With DFT-r2SCAN, we obtain for Si on Al's site next to interstitial O in α-Al2O3 [R-3c] (in its lowest form at each charge) (remark: not checked against measurements) a relaxation volume (charge +1, Fermi level at the valence band top) of 7.9 Å³, a relaxation volume (charge +1, Fermi level at the conduction band bottom) of 15.9 Å³, a slope of the formation energy with tensile biaxial strain in the (001) plane (charge +1, Fermi level at the valence band top) of -166 meV/%, a slope of the formation energy with tensile strain under uniaxial stress along [100] (charge +1, Fermi level at the valence band top, minimum over orientations) of -126 meV/% and a slope of the formation energy with tensile strain under uniaxial stress along [100] (charge +1, Fermi level at the valence band top, maximum over orientations) of 5 meV/%.
Calculations on Al incorporated on the Si sublattice neighboring an O interstitial in β-Si$_3$N$_4$ (in its lowest form at each charge) with DFT-HSE06 (remark: not checked against measurements) yield a relaxation volume (charge 0) of 6.9 Å³.
Calculations on Co incorporated on the Ga sublattice in GaN (in its lowest form at each charge) with DD-r²SCAN (remark: not checked against measurements) yield a relaxation volume (charge -1, Fermi level at the valence band top) of 2.1 Å³, a relaxation volume (charge -1, Fermi level at the conduction band bottom) of -3.9 Å³, a slope of the formation energy with tensile biaxial strain in the (001) plane (charge -1, Fermi level at the valence band top) of -16 meV/% and a slope of the formation energy with tensile strain under uniaxial stress along [100] (charge -1, Fermi level at the valence band top) of -5 meV/%.
Calculations on a H interstitial in 4H-SiC (in its lowest form at each charge) with DD-r²SCAN (remark: not checked against measurements) yield a relaxation volume (charge +1, Fermi level at the valence band top) of 1.9 Å³, a relaxation volume (charge +1, Fermi level at the conduction band bottom) of 2.4 Å³, a slope of the formation energy with tensile biaxial strain in the (001) plane (charge +1, Fermi level at the valence band top) of -77 meV/%, a slope of the formation energy with tensile strain under uniaxial stress along [100] (charge +1, Fermi level at the valence band top, minimum over orientations) of -69 meV/% and a slope of the formation energy with tensile strain under uniaxial stress along [100] (charge +1, Fermi level at the valence band top, maximum over orientations) of -12 meV/%.